Computed values

DFT (LDA) gives a (010) film of CaMg2Cu2 (about 9 Å thick (on the ordered crystal's own axes)) a theoretical bandgap energy of 0.00 eV.
HSE12s gives HgZnTe2(110) surface (space group I-42d) (slab thickness = 11.1 Å) a theoretical bandgap energy of 1.76 eV.